rVV10 gives a neutral missing Te atom (VTe) (next to 6 Ge) in trigonal Ge2 Sb1 Sc1 Te5 in P3m1 (36 atoms per supercell, pure elements as reference) a formation energy E<sub>f</sub> of 2.37 eV.

DFT (PBEsol) predicts that a (110) surface slab of Ga2 Nb1 Sc1 (~8 Å thick) has an E<sub>vac</sub> − E<sub>F</sub> of 3.82 eV.

r²SCAN+D3(BJ) predicts that a two-dimensional crystal of stibnite Sb<sub>2</sub>S<sub>3</sub> (1L) has an average nearest-neighbor distance ⟨d<sub>NN</sub>⟩ of 2.491 Å, a z<sub>max</sub> − z<sub>min</sub> of the atomic positions of 4.863 Å, a lattice parameter a of 3.799 Å and a unit cell dimension b of 11.12 Å.

PBE+D3(BJ) gives S-site As (As<sub>S</sub>) (next to 2 Nb and 1 W) in orthorhombic Nb1 S8 V1 W2 in Pmm2 (12.5% As-doped) a lattice parameter a of 3.123 Å, a unit cell dimension b of 12.09 Å, a lattice constant c of 5.563 Å, a ⟨d⟩ from the doped site to its 3 NNs of 2.678 Å and a volumetric strain based on volume per atom of 0.263 %.